InGa3Al2N6 [No. 156], Ar_i⁰, 36-atom simulation cell / DFT-r2SCAN / calculated maximum gap around the Fermi energy: 1.468 eV / calculated HOMO-LUMO gap: 1.468 eV